formula & space group & system & method & remark & average electron effective mass [m_0] \\
\hline
rhombohedral ordered LiTa$_{0.5}$Nb$_{0.5}$O$_{3}$ & R3 & +2.4% biaxial strain parallel to (0001), zero out-of-plane strain & LDA & - & 1.24 \\
monoclinic ScSbSe$_{2}$Te & P2/m & - & rev-vdW-DF2 & - & 0.39 \\
monoclinic PbSi$_{2}$N$_{4}$ & Cc & - & GLLB-SC & - & 0.26 \\
orthorhombic GaSBr & Pmmn & - & PBE & - & 0.66 \\
tetragonal PbAl$_{2}$ZrO$_{6}$ & I$\bar{4}$2m & - & r2SCAN & - & 0.97 \\
trigonal K$_{2}$PdC$_{2}$ & P$\bar{3}$m1 & -2.25% biaxial strain parallel to (10$\bar{1}$0) & PBE & doubtful & 0.35 \\
orthorhombic ordered Zn$_{0.5}$Cd$_{0.5}$Se$_{0.5}$Te$_{0.5}$ & Pmm2 & ε_[010] = -1%, uniaxial & PBE+D3(BJ) & - & 0.07 \\
SiGe & R-3m & - & LDA & - & 0.20 \\